Q: What does PBEsol give for Al$_{5}$Sb$_{3}$Se$_{3}$ (Pmm2, no. 25) (remark: doubtful)?
A: The direction-averaged optical dielectric constant is 8.561, the average κ$_{L}$ at 300 K is 6.693 W/(m K), the mean κ$_{lat}$ of the monoisotopic crystal at T = 300 K is 6.847 W/(m K) and the n$_{∞}$ (orientational average) is 2.926.

Task: estimate the r²SCAN+D3(BJ) result for Mg2HgZnTeSe3 (Pmm2) (remark: doubtful).
Answer: hole eff. mass (directional harmonic avg.) 0.327 mₑ

Q: What does PBEsol give for TiWGe$_{2}$Si$_{2}$ (F222, no. 22)?
A: The density of electronic states g(E) within roughly 0.2 eV on either side of the Fermi level is 0.434 states/eV per atom, the isotropic shear modulus μ (Hill approximation) is 109.2 GPa, the E$_{VRH}$ is 269.6 GPa, the Drude plasma energy ħω_p averaged over directions is 3.617 eV, the bulk resistivity × MFP, directional mean is 17.66 10⁻¹⁶ Ω m² and the ν$_{VRH}$ is 0.235.

Task: estimate the optB88-vdW result for HfZrSnC (P-6m2).
Answer: density of electronic states g(E) within roughly 0.2 eV on either side of the Fermi level 0.397 states/eV per atom

Task: estimate the PBEsol result for ordered Ca$_{2}$NCl$_{0.5}$I$_{0.5}$ (R-3m, no. 166).
Answer: n$_{∞}$ (orientational average) 2.304 and optical birefringence (extraordinary minus ordinary) -0.065

Q: What does HSE06 give for Rb$_{2}$Cd$_{2}$F$_{4}$BrCl (I4mm, no. 107)?
A: The theoretical E$_{g}$ is 4.52 eV.

Task: estimate the optB86b-vdW result for Ti$_{2}$As (P4/nmm, no. 129) (on the lattice of Sc2As).
Answer: theoretical E$_{g}$ 0.00 eV

Q: What does PBEsol give for ordered Mg$_{0.75}$Hg$_{0.25}$O (P3m1, no. 156) (remark: doubtful: two programs disagree under PBEsol)?
A: The elastic constant C$_{44}$ is -1.98 GPa.